According to MS-PBEl, Ni₇Re (Fm-3m, #225) (remark: doubtful) has a volume of 11.0 Å³/atom.